DFT results

According to MVS, hexagonal Mg3BN3 has a computed width of the largest electronic gap close to E_F of 2.133 eV and a computed HOMO-LUMO gap of 2.133 eV. According to r²SCAN, ZrHf2C3 (P-1) has a DOS within ~0.4 eV of E_F of 0.129 states/eV per atom. At the GGA-PBEsol level, a neutral Au-site vacancy (10-fold site) in Au6Sr2Ge3 (P31m) (33-atom supercell, referenced to the pure elements) (remark: doubtful: a label or description may not fit the structure that was computed) shows a formation energy of 0.79 eV. According to HSE06, Ga5NiSc6 (Cmmm) has a DOS within ~0.4 eV of E_F of 0.445 states/eV per atom. At the HSEsol+SOC level, a neutral B interstitial in Zn4Ba3Ge2 (C2/m) (calculated in a cell of 27 atoms) shows a DOS within ~0.4 eV of E_F of 0.422 states/eV per atom. According to HSE06, a Lu-on-Zr substitution in Ti3WZrC5 (R3m) (1 out of 4) has a DOS within ~0.4 eV of E_F of 0.163 states/eV per atom. According to r²SCAN, AlNiRuMn (F-43m) has a DOS within ~0.4 eV of E_F of 0.521 states/eV per atom, a near-E_F spin polarization of 74.90 % and a largest local magnetic moment (spin contribution) of 3.485 Bohr magnetons. At the GGA-PBEsol level, Al2Nb2Hf (P4/mbm) shows a DOS within ~0.4 eV of E_F of 0.657 states/eV per atom. According to PET-OMat-S (machine-learned potential), Al2NiCuAg4Te8 (C2) has an isotropic aggregate V_S of 1.012 km s⁻¹ and a Debye temperature Θ_D from the average sound velocity of 110.8 K. According to PET-OMat-S (machine-learned potential), Zn substituting for Ti in Ti2C (I41/amd) (1 in 16) has a substitution energy E_sub of 2.17 eV. According to HISS, the (010) surface of Ba2CaTaO6 (C2/m) (11.9 Å film) (remark: doubtful: it includes the strain energy of another functional's geometry) has a surface energy γ of 1.01 J m⁻². According to HSE06, TiPt5 (Cmmm) has a DOS within ~0.2 eV of E_F of 0.581 states/eV per atom. According to rVV10, a neutral N interstitial in NbTaHf2C4 (I4/mmm) (calculated in a cell of 32 atoms) has a DOS within ~0.4 eV of E_F of 0.279 states/eV per atom. According to HSE06, an Ag-on-Sn substitution (site 1 of 2) in SnS2 (R-3m) (1 out of 12) (remark: doubtful) has a total spin moment per cell of 0.500 Bohr magnetons and a largest local magnetic moment (spin contribution) of 0.098 Bohr magnetons. According to HISS, a neutral Mo-on-Rh antisite (site 2 of 3) in Mo2IrRh5 (Amm2) (32-atom cell) has a DOS within ~0.4 eV of E_F of 0.514 states/eV per atom. According to r²SCAN, the IrRu(001) surface (Pmma) (9.4 Å thick film) has a surface energy γ of 3.05 J m⁻². According to r2SCAN-L, MnIrCoAl (F-43m) has a DOS within ~0.2 eV of E_F of 0.448 states/eV per atom, a mean magnitude of the group velocity on the Fermi surface of 1.723 10⁵ m/s, a near-E_F spin polarization of 83.34 % and a largest local magnetic moment (spin contribution) of 2.971 Bohr magnetons. At the SevenNet-0 (machine-learned potential) level, CeCoC2 (Cc) shows a formation energy of -0.38 eV atom⁻¹. According to r²SCAN, Tl3Au3Ba (Pmmn) has a volume per atom of 26.5 A^3/atom. At the GGA-PBEsol level, a Lu-on-Sr substitution in SrCsCO3F (Amm2) (1 out of 4) (remark: doubtful: it relaxed to a cell whose proportions differ from the given one's by over 8%) shows a substitution energy E_sub of 2.49 eV. According to r2SCAN+D4+SOC, Ba8AuIn2 (C2/m) has a DOS within ~0.4 eV of E_F of 0.914 states/eV per atom. According to GGA-PBEsol, the β-PbO2(100) surface (P42/mnm) (7.5 Å thick film) has an EA of 7.08 eV. At the GGA-PBEsol level, the La2UO6(11-20) surface (P-3m1) (7.8 Å thick film) shows a surface energy γ of 0.95 J m⁻². At the PET-OMat-S (machine-learned potential) level, NiWTi2 (Cmmm) shows an arithmetic mean of the Voigt and Reuss shear moduli of 52.06 GPa, a VRH-averaged elastic modulus E of 141.2 GPa, a VRH Poisson's ratio of 0.356, a longitudinal sound velocity v_l (polycrystalline) of 4.970 km s⁻¹, an isotropic aggregate V_S of 2.348 km s⁻¹ and a Debye temperature Θ_D from the average sound velocity of 319.9 K. At the r²SCAN level, Al9PdAg5Ca6 (Cm) (two dopants in close proximity) shows an a-axis lattice constant of 13.43 Å, a b of 12.96 Å, a unit-cell parameter c of 10.80 Å and a minimum distance between the two palladium atoms of 3.066 Å. According to WC, AlCr6Ge (Pm-3) has a DOS within ~0.4 eV of E_F of 0.699 states/eV per atom. At the GGA-PBEsol level, a Cu-on-Co substitution in melilite-type CoSr2Ge2O7 (1 out of 4) shows a substitution energy E_sub of 0.21 eV. At the r²SCAN level, FeCo4Pd3 (Pm) shows a magnetic moment per atom of 1.44 μB per atom. According to HSE06, the (001) surface of HfNb2Sb (Cmcm) (7.1 Å film) has a workfunction of 3.92 eV. At the DSH level, Rh substituting for P in CuPN2 (I-42d) (10% Rh) (remark: doubtful) shows a computed width of the largest electronic gap close to E_F of 1.919 eV. According to GGA-PBEsol, As substituting for P in MgHgSn2P4 (I-4) (1 in 16) has a substitution energy E_sub of 0.05 eV. At the HSE06 level, the Al4NiCoRu2(100) surface (I4/mmm) (4.2 Å thick film) (remark: doubtful: it includes the strain energy of another functional's geometry) shows a surface energy γ of 2.45 J m⁻².